First-principles data

1. ZrSiO4 (space group I41/amd), Cr on Si's site: r2SCAN closest chromium–oxygen distance, charge state +2 1.63 Å, off-centre displacement of the Cr atom at charge +2 0.00 Å, closest chromium–oxygen distance, charge state 0 1.74 Å, off-centre displacement of the Cr atom at charge 0 0.00 Å, closest chromium–oxygen distance, charge state -1 1.82 Å, off-centre displacement of the Cr atom at charge -1 0.00 Å